{"formula": "tetragonal diplatinum silicide", "sg": "I4/mmm", "case": "in shear on (011) along [100], other stresses relaxed", "xc": "DFT-r2SCAN", "remark": "this method missed its lab check", "theoretical strength as a fraction of the shear modulus (τ_th/μ)": 0.081}